DFT results

formula, symmetry, theory, volume per atom [Å3/atom]
GaZn2AuLa, "F222, No. 22", hybrid DFT (HSE06), 20.5
AlNi2Ge, "P4/mmm, No. 123", r²SCAN+rVV10, 11.8